Calculated properties

amorphous Ga-Zn oxide (Ga:Zn = 1:1), Ga atom (bonded to 4 O at 1.82 to 1.91 Å) (the higher in coupling of 2 such), defect-free, quenched sample 3 / r2SCAN meta-GGA (remark: such values missed their lab check; a learned potential made the glass) / ⁷¹Ga quadrupolar coupling constant C_Q: 17.2 MHz / EFG tensor asymmetry: 0.73
Ga2O3 in the amorphous phase, Ga atom (bonded to 4 O at 1.84 to 1.86 Å) (the higher in coupling of 2 such), pristine structure from quench run 8 / r2SCAN meta-GGA (remark: such values missed their lab check; a learned potential made the glass) / ⁷¹Ga quadrupolar coupling constant C_Q: 6.6 MHz / EFG tensor asymmetry: 0.65
amorphous In-Ga-Zn-O (In:Ga:Zn = 2:3:1), Ga atom (bonded to 5 O; 2.76 Å from the defect) at an O vacancy (charge 0; the missing O was bonded to 2 In and 2 Ga; nearest metals Ga at 1.6 Å, In at 1.8 Å, In at 2.5 Å, Ga at 2.8 Å and Zn at 2.9 Å) / LAK on r2SCAN geometries (remark: such values missed their lab check; a learned potential made the glass) / ⁷¹Ga quadrupolar coupling constant C_Q: 14.8 MHz
amorphous In-Ga-Zn-O (In:Ga:Zn = 1:3:2), Ga atom (bonded to 4 O; to 5 O without the defect; 2.34 Å from the defect) at an O vacancy (charge +2; the missing O was bonded to 3 Ga and 1 Zn; nearest metals Ga at 2.1 Å, Ga at 2.3 Å, Ga at 2.3 Å, Zn at 2.4 Å and Ga at 3.0 Å) / r2SCAN meta-GGA (remark: such values missed their lab check; a learned potential made the glass; the sign means little, as η is near 1) / ⁷¹Ga quadrupolar coupling constant C_Q: 18.3 MHz / EFG tensor asymmetry: 0.94
a-Ga-Zn-O (cation ratio Ga:Zn = 5:1), Ga atom (bonded to 4 O; 3.43 Å from the defect) at an O vacancy (charge +2; the missing O was bonded to 2 Ga and 2 Zn; nearest metals Ga at 2.2 Å, Ga at 2.4 Å, Zn at 2.5 Å, Zn at 2.8 Å and Ga at 3.4 Å) / LAK on r2SCAN geometries (remark: such values missed their lab check; a learned potential made the glass) / ⁷¹Ga quadrupolar coupling constant C_Q: -18.7 MHz
amorphous In-Ga-Zn-O (In:Ga:Zn = 1:4:1), Ga atom (bonded to 5 O; to 6 O without the defect; 3.14 Å from the defect) at interstitial H (charge +1; as a hydroxyl; nearest metals Ga at 2.3 Å, Ga at 2.4 Å, Ga at 2.7 Å, Ga at 3.0 Å and Ga at 3.0 Å) / LAK on r2SCAN geometries (remark: such values missed their lab check; a learned potential made the glass) / ⁷¹Ga quadrupolar coupling constant C_Q: 21.4 MHz
amorphous In-Ga oxide (In:Ga = 1:1), Ga atom (bonded to 4 O; 3.09 Å from the defect) at interstitial H (charge +1; as a hydroxyl; nearest metals In at 2.5 Å, Ga at 2.5 Å, Ga at 2.7 Å, Ga at 3.1 Å and Ga at 3.1 Å) / r2SCAN meta-GGA (remark: such values missed their lab check; a learned potential made the glass; includes a lasting rearrangement of the glass) / ⁷¹Ga quadrupolar coupling constant C_Q: 17.4 MHz / EFG tensor asymmetry: 0.55
amorphous Ga-Zn oxide (Ga:Zn = 2:1), Ga atom (with a share of the trapped electrons; neighbours O at 1.86, 1.87 and 2.05 Å; nearest metal Zn at 2.40 Å; 2.12 Å from the defect) at an O vacancy with one H 2.5 Å away (charge -1; as H on metal; the missing O was bonded to 2 Ga and 2 Zn; the metals nearest to the vacant site are Zn at 1.6 Å, Ga at 2.1 Å, Ga at 2.2 Å, Zn at 2.4 Å and Ga at 3.6 Å) / LAK on r2SCAN geometries (remark: such values missed their lab check; a learned potential made the glass; metals trap two of the electrons) / ⁷¹Ga quadrupolar coupling constant C_Q: 34.5 MHz / EFG tensor asymmetry: 0.55
amorphous In-Ga oxide (In:Ga = 1:2), Ga atom (bonded to 4 O; 3.49 Å from the defect) at interstitial H (charge -1; as a hydroxyl; nearest metals Ga at 2.5 Å, Ga at 2.6 Å, In at 2.9 Å, In at 3.1 Å and Ga at 3.3 Å) / LAK on r2SCAN geometries (remark: such values missed their lab check; a learned potential made the glass; it may ionize in a larger cell; metals trap two of the electrons, and in HSE06 such forms are almost never as stable as charge +1) / ⁷¹Ga quadrupolar coupling constant C_Q: 14.7 MHz
a-In-Ga-O (cation ratio In:Ga = 1:5), Ga atom (bonded to 5 O; 2.39 Å from the defect) at interstitial H (charge +1; as a hydroxyl; nearest metals Ga at 2.4 Å, Ga at 2.5 Å, Ga at 2.9 Å, In at 3.0 Å and Ga at 3.1 Å) / LAK on r2SCAN geometries (remark: such values missed their lab check; a learned potential made the glass; includes a lasting rearrangement of the glass) / ⁷¹Ga quadrupolar coupling constant C_Q: -21.3 MHz
amorphous In-Ga-Zn oxide (In:Ga:Zn = 3:2:1), Ga atom (bonded to 4 O; 3.99 Å from the defect) at an O vacancy (charge 0; the missing O was bonded to 2 In, 1 Ga and 1 Zn; nearest metals In at 1.7 Å, Ga at 1.8 Å, Zn at 2.2 Å, In at 2.4 Å and In at 3.4 Å) / r2SCAN meta-GGA (remark: such values missed their lab check; a learned potential made the glass) / ⁷¹Ga quadrupolar coupling constant C_Q: 11.2 MHz / EFG tensor asymmetry: 0.55
amorphous In-Ga oxide (In:Ga = 3:1), Ga atom (bonded to 4 O at 1.82 to 1.90 Å), defect-free, quenched sample 7 / HSE06 on r2SCAN geometries (remark: such values missed their lab check; a learned potential made the glass) / ⁷¹Ga quadrupolar coupling constant C_Q: 14.8 MHz
a-In-Ga-O (cation ratio In:Ga = 2:1), Ga atom (bonded to 4 O; 3.94 Å from the defect) at an O vacancy (charge +2; the missing O was bonded to 3 In; nearest metals In at 2.3 Å, In at 2.6 Å, Ga at 2.9 Å, In at 3.3 Å and Ga at 3.4 Å) / HSE06 on r2SCAN geometries (remark: such values missed their lab check; a learned potential made the glass) / ⁷¹Ga quadrupolar coupling constant C_Q: -18.0 MHz